rev-vdW-DF2 predicts that the reaction HCN* → CN* + H* on Al-terminated NiAl(100) (remark: not checked against measurements) has a Δ_rE for separately adsorbed species of 0.20 eV.